At the DFT (r2SCAN) level, hcp Ru (11-24)[1-100] symmetric tilt grain boundary containing Zn (substitutional at the most open Ru site, one solute per 0.65 nm²) (remark: this method missed its lab check) shows a segregation energy relative to a substitutional site in bulk Ru (negative = favorable segregation) of -0.74 eV.